DFT results

We ran B2GP-PLYP-D3(BJ)//ωB97X-D3(BJ) on the gas-phase dissociative electron attachment e⁻ + Re(OH)2 → Re(OH) + OH⁻ (remark: not checked against measurements; a ground state's spin is unsure) and found that its 0 K thermochemical limit for the reaction is 2.85 eV. When the gas-phase dissociative electron attachment e⁻ + RhMeCl2 → RhMeCl⁻ + Cl is calculated with B2GP-PLYP-D3(BJ)//ωB97X-D3(BJ) (remark: not checked against measurements; a ground state's spin is unsure), the 0 K thermochemical limit for the reaction is 0.77 eV. When electron-attachment-induced OH loss from gas-phase GeO(OH) giving GeO⁻ is calculated with PBE0-D3(BJ)//ωB97X-D3(BJ) (remark: not checked against measurements), the 0 K thermochemical limit for the reaction is 1.40 eV. When the gas-phase dissociative ionization e⁻ + Sc(MeCp) → Sc⁺ + MeCp + 2 e⁻ is calculated with ωB97M-V//ωB97X-D3(BJ) (remark: not checked against measurements), the 0 K thermochemical limit for the reaction is 9.78 eV. When the gas-phase dissociative electron attachment e⁻ + SeCl(NHMe) → Se(NHMe) + Cl⁻ is calculated with PBE0-D3(BJ)//ωB97X-D3(BJ) (remark: not checked against measurements), the 0 K thermochemical limit for the reaction is -0.92 eV. When the gas-phase dissociative electron attachment e⁻ + PbBr → Pb⁻ + Br is calculated with CCSD(T)//ωB97X-D3(BJ) (remark: not checked against measurements), the 0 K thermochemical limit for the reaction is 2.23 eV. When the gas-phase ion-pair formation e⁻ + CoCp(C2H4)2 → Co(C2H4)2⁺ + Cp⁻ + e⁻ is calculated with ωB97M-V//ωB97X-D3(BJ) (remark: not checked against measurements), the 0 K thermochemical limit for the reaction is 6.80 eV. When the gas-phase dissociative electron attachment e⁻ + GaMe2(hfac) → GaMe(hfac) + CH3⁻ (hfac: hexafluoroacetylacetonato) is calculated with B2GP-PLYP-D3(BJ)//ωB97X-D3(BJ) (remark: not checked against measurements), the 0 K thermochemical limit for the reaction is 3.05 eV. When the gas-phase dissociative ionization e⁻ + Co(EtCp) → Co⁺ + EtCp + 2 e⁻ is calculated with r2SCAN-D4//ωB97X-D3(BJ) (remark: not checked against measurements), the 0 K thermochemical limit for the reaction is 10.72 eV. When dissociative electron attachment to gas-phase HNCO forming NH⁻ and CO (parent molecule: isocyanic acid) is calculated with PBE0-D3(BJ)//ωB97X-D3(BJ) (remark: not checked against measurements), the 0 K thermochemical limit for the reaction is 3.82 eV. When electron-impact ion-pair formation from gas-phase TaCl₂Br giving TaClBr⁺ and Cl⁻ is calculated with PBE0-D3(BJ)//ωB97X-D3(BJ) (remark: not checked against measurements; a ground state's spin is unsure), the 0 K thermochemical limit for the reaction is 8.87 eV. When the gas-phase dissociative electron attachment e⁻ + TiF(NMe2) → Ti(NMe2) + F⁻ is calculated with ωB97M-V//ωB97X-D3(BJ) (remark: not checked against measurements; a ground state's spin is unsure), the 0 K thermochemical limit for the reaction is 3.17 eV. When the gas-phase dissociative ionization e⁻ + GaMe2(O2CH) → GaMe(O2CH) + CH3⁺ + 2 e⁻ is calculated with CCSD(T)//ωB97X-D3(BJ) (remark: not checked against measurements), the 0 K thermochemical limit for the reaction is 13.19 eV. We ran B2GP-PLYP-D3(BJ)//ωB97X-D3(BJ) on the gas-phase dissociative ionization e⁻ + SeCl2 → SeCl⁺ + Cl + 2 e⁻ (remark: not checked against measurements) and found that its 0 K thermochemical limit for the reaction is 11.66 eV. When the gas-phase dissociative ionization e⁻ + Si(O)Me2 → Si(O)Me + CH3⁺ + 2 e⁻ is calculated with CCSD(T)//ωB97X-D3(BJ) (remark: not checked against measurements), the 0 K thermochemical limit for the reaction is 13.42 eV. We ran PBE0-D3(BJ)//ωB97X-D3(BJ) on the reaction RuCl(OH)(g) + e⁻ → Ru(OH)⁺(g) + Cl(g) + 2e⁻ (remark: not checked against measurements) and found that its 0 K thermochemical limit for the reaction is 11.87 eV.